First-principles data

| Crystal | Symmetry | Case | Method | Strain-induced change in total energy [meV/atom] | Mean in-plane stress (negative in compression) [GPa] |
|---|---|---|---|---|---|
| PtNiTe$_2$ | R3m, rhombohedral | biaxially strained by +1.6% in the (0001) plane | PET-OMAD-S (machine-learned potential) | 5.419 | 2.605 |